Simulation summary

Measurements on Ti (P63/mmc) find a work function of 4.1 eV (photoelectric).
Task: estimate the r2SCAN meta-GGA result for an α-titanium(10-10) slab.
Answer: work function Φ 3.87 eV